[DFT (r2SCAN)] TaCoRhPd (Pmmm): states at Fermi level with spin-orbit coupling = 0.36 per eV per atom
[DFT (r2SCAN)] TaW4Mo5 (P4/mmm): states at Fermi level with spin-orbit coupling = 0.47 per eV per atom
[DFT (r2SCAN)] La2RhIr3Ge4 (P-4m2): states at Fermi level with spin-orbit coupling = 0.50 per eV per atom
[DFT (r2SCAN)] Rh4Sn3Ge (Pm): states at Fermi level with spin-orbit coupling = 0.39 per eV per atom
[DFT (r2SCAN)] Ta2Co2Ir (P4/mbm): states at Fermi level with spin-orbit coupling = 0.38 per eV per atom, cohesive energy with spin-orbit coupling = 6.47 eV/atom
[DFT (r2SCAN)] WFe5Si4 (P4/mmm): states at Fermi level with spin-orbit coupling = 0.23 per eV per atom, cohesive energy with spin-orbit coupling = 5.10 eV/atom
[DFT (r2SCAN)] La4IrPtAg2 (P2/m): states at Fermi level with spin-orbit coupling = 0.75 per eV per atom
[DFT (r2SCAN)] Fe4Ir (I4/m): states at Fermi level with spin-orbit coupling = 0.47 per eV per atom, cohesive energy with spin-orbit coupling = 5.10 eV/atom
[DFT (r2SCAN)] Y2PtAl3 (R-3m): states at Fermi level with spin-orbit coupling = 0.52 per eV per atom, cohesive energy with spin-orbit coupling = 4.87 eV/atom
[DFT (r2SCAN)] HfNb4Sb4 (I4/m): states at Fermi level with spin-orbit coupling = 0.44 per eV per atom
[DFT (r2SCAN)] Zr3Ir2Zn (P4/mmm): states at Fermi level with spin-orbit coupling = 0.63 per eV per atom, cohesive energy with spin-orbit coupling = 5.86 eV/atom
[DFT (r2SCAN)] HfZr2Sb2 (P4/mbm): states at Fermi level with spin-orbit coupling = 0.43 per eV per atom
[DFT (r2SCAN)] Cu3Au-type Pt3Sn: states at Fermi level with spin-orbit coupling = 0.37 per eV per atom
[DFT (r2SCAN)] MoFe2Pt5 (Pbam): states at Fermi level with spin-orbit coupling = 0.62 per eV per atom
[DFT (r2SCAN)] Ba2Pd2Sn (Fdd2): states at Fermi level with spin-orbit coupling = 0.07 per eV per atom
[DFT (r2SCAN)] Ni7Ir2Cu2 (P-1): states at Fermi level with spin-orbit coupling = 0.94 per eV per atom, cohesive energy with spin-orbit coupling = 4.73 eV/atom
[DFT (r2SCAN)] CaLaPt4In2 (P-6m2): states at Fermi level with spin-orbit coupling = 0.40 per eV per atom
[DFT (r2SCAN)] WCr2Al (Imm2): states at Fermi level with spin-orbit coupling = 0.03 per eV per atom, cohesive energy with spin-orbit coupling = 4.55 eV/atom
[DFT (r2SCAN)] CeAu2In (Fm-3m): states at Fermi level with spin-orbit coupling = 0.64 per eV per atom
[DFT (r2SCAN)] Y2HfIr4Ga3 (P-4m2): states at Fermi level with spin-orbit coupling = 0.46 per eV per atom
[DFT (r2SCAN)] Ca5AgAu4 (P4/mmm): states at Fermi level with spin-orbit coupling = 0.65 per eV per atom
[DFT (r2SCAN)] ScPt2Cu (I4/mmm): states at Fermi level with spin-orbit coupling = 0.29 per eV per atom, cohesive energy with spin-orbit coupling = 5.44 eV/atom
[DFT (r2SCAN)] U2N2S (P-3m1): states at Fermi level with spin-orbit coupling = 0.93 per eV per atom
[DFT (r2SCAN)] La2Au4Zn3Ga (P-4m2): states at Fermi level with spin-orbit coupling = 0.61 per eV per atom